DFT results

crystal & space group & method & result \\
\hline
Bi$_3$Sr$_5$ & P6$_3$/mcm, No. 193 & PBEsol & volume 37.3 Å3/atom \\
Pb$_2$STe & P4/mmm, No. 123 & PBE & cell length a 4.463 Å; unit-cell parameter c 6.317 Å; ρ$_{calc}$ 7.575 g cm⁻³; mean nearest-neighbor separation 3.156 Å \\